DFT results

Calculations on Y$_{5}$Ga$_{2}$Ge in I4/mcm with r2SCAN meta-GGA yield an elastic shear modulus of 34.9 GPa, an elastic modulus (E) of 88.6 GPa, a Poisson's ratio (μ) of 0.27, a crystallographic density D$_{x}$ of 5.37 g/cm3, a B of 63.6 GPa and a universal anisotropic index of 1.2.
With r2SCAN+U, we obtain for Ba$_{6}$Mn$_{5}$O$_{15}$ in R32 an elastic shear modulus of 50.1 GPa, an elastic modulus (E) of 130 GPa, a Poisson's ratio (μ) of 0.29, a crystallographic density D$_{x}$ of 5.90 g/cm3, a B of 103 GPa and a universal anisotropic index of 0.58.
With r2SCAN meta-GGA, we obtain for LaZnGeO in P4/nmm an elastic shear modulus of 35.4 GPa, an elastic modulus (E) of 90.4 GPa, a Poisson's ratio (μ) of 0.28, a crystallographic density D$_{x}$ of 6.35 g/cm3, a B of 62.7 GPa and a universal anisotropic index of 1.2.
Calculations on Ba$_{2}$Ag$_{2}$SeSF$_{2}$ in P4mm with r2SCAN meta-GGA yield an elastic shear modulus of 25.5 GPa, an elastic modulus (E) of 66.3 GPa, a Poisson's ratio (μ) of 0.30, a crystallographic density D$_{x}$ of 6.09 g/cm3, a B of 54.9 GPa and a universal anisotropic index of 0.55.